We ran PBEsol on monoclinic Sr2LaSbO6 (C2/m, No. 12) and found that its harmonic average of the effective mass of holes over crystal directions is 1.729 mₑ, its arithmetic mean of the Voigt and Reuss shear moduli is 41.39 GPa, its aggregate Young's modulus Y (VRH) is 112.2 GPa, its Poisson's ratio ν_H in the Hill approximation is 0.355 and its isotropic aggregate V_P is 5.604 km/s.
When BaSr2CaS4 (Cmmm) is calculated with vdW-DF-C09, the harmonic average of the effective mass of holes over crystal directions is 0.495 mₑ and the mixing energy relative to Sr3CaS4 and Ba3CaS4 in the Cmmm structure is -3.361 meV per atom.
We ran r2SCAN on cubic Fr2RbBiF6 (Fm-3m, No. 225) and found that its harmonic average of the effective mass of holes over crystal directions is 1.692 mₑ.
We ran rVV10 on monoclinic La2AlSbTe6 (Cm, No. 8) and found that its harmonic average of the effective mass of holes over crystal directions is 0.493 mₑ.
We ran PBEsol on trigonal SrMg2S3 (P-3m1, No. 164) and found that its harmonic average of the effective mass of holes over crystal directions is 0.463 mₑ, its arithmetic mean of the Voigt and Reuss shear moduli is 41.14 GPa, its aggregate Young's modulus Y (VRH) is 102.7 GPa, its single-crystal elastic constant C11 is 116.5 GPa and its single-crystal elastic constant C12 is 42.54 GPa.
We ran PBEsol on monoclinic Mg2TaN3 (C2/c, No. 15) and found that its harmonic average of the effective mass of holes over crystal directions is 0.594 mₑ, its arithmetic mean of the Voigt and Reuss shear moduli is 73.09 GPa, its aggregate Young's modulus Y (VRH) is 189.2 GPa, its Poisson's ratio ν_H in the Hill approximation is 0.295 and its isotropic aggregate V_P is 6.384 km/s.
We ran PBEsol on trigonal ordered Cd2BeS0.5Te2.5 (P3m1, No. 156) and found that its harmonic average of the effective mass of holes over crystal directions is 0.224 mₑ.
When monoclinic AgAlSO5 (C2/c, No. 15) is calculated with PBEsol, the harmonic average of the effective mass of holes over crystal directions is 3.675 mₑ, the arithmetic mean of the Voigt and Reuss shear moduli is 34.65 GPa, the aggregate Young's modulus Y (VRH) is 92.99 GPa, the Poisson's ratio ν_H in the Hill approximation is 0.342 and the isotropic aggregate V_P is 5.591 km/s.